Calculated properties

Crystal & Case & Functional & Remark & k_t² [%] \\
\hline
Sc-doped wurtzite GaN with Sc on 29.2% of cation sites & stress-free, one quasi-random Ga34Sc14N48 cell & DFT (r2SCAN) & not checked against measurements & 7.0 \\
wurtzite AlN with In on 8.33% of the cation sites, with the dopants filling adjacent basal planes in turn & stress-free, Al44In4N48 cell & hybrid DFT (HSE06) & the same calculation in r2SCAN+rVV10 missed its lab check & 6.2 \\
Sb-doped wurtzite AlN with Sb on 16.7% of cation sites & stress-free, one quasi-random Al40Sb8N48 cell & DFT (LDA) & the same calculation in r2SCAN+rVV10 missed its lab check; the gap is narrow, which makes responses unsure & 1.8 \\
strontium- and hafnium-codoped wurtzite AlN, with 8.33% and 8.33% of cation sites occupied, respectively & stress-free, one quasi-random Al40Sr4Hf4N48 cell & DFT (LDA) & the same calculation in r2SCAN+rVV10 missed its lab check & 8.3 \\
calcium- and tantalum-codoped wurtzite GaN, with 8.33% and 4.17% of cation sites occupied, respectively & stress-free, one quasi-random Ga42Ca4Ta2N48 cell & DFT (LDA) & not checked against measurements & 3.2 \\
B-doped wurtzite GaN with B on 8.33% of cation sites & stress-free, one quasi-random Ga44B4N48 cell & DFT (r2SCAN) & not checked against measurements & 0.7 \\
beryllium- and silicon-codoped wurtzite GaN, with 25% and 25% of cation sites occupied, respectively & stress-free, one quasi-random Ga24Be12Si12N48 cell & r2SCAN+rVV10 & not checked against measurements & 0.7 \\
Gd-doped wurtzite AlN with Gd on 33.3% of cation sites & stress-free, one quasi-random Al32Gd16N48 cell & DFT-PBEsol & the same calculation in r2SCAN+rVV10 missed its lab check & 11.7 \\
Y-doped wurtzite AlN with Y on 33.3% of cation sites & stress-free, one quasi-random Al32Y16N48 cell & DFT (r2SCAN) & the same calculation in r2SCAN+rVV10 missed its lab check & 13.0 \\
wurtzite AlN with Gd on 33.3% of the cation sites & (0001) film at +1% biaxial strain, one quasi-random Al32Gd16N48 cell & DFT (r2SCAN) & the same calculation in r2SCAN+rVV10 missed its lab check & 11.4 \\
magnesium- and vanadium-codoped wurtzite AlN, with 4.17% and 2.08% of cation sites occupied, respectively & stress-free, one quasi-random Al45Mg2VN48 cell & DFT-PBEsol & the same calculation in r2SCAN+rVV10 missed its lab check & 8.0 \\
wurtzite ZnO with Mg on 50% of the cation sites & (0001) film at +1% biaxial strain, one quasi-random Zn24Mg24O48 cell & DFT (r2SCAN) & not checked against measurements & 20.1 \\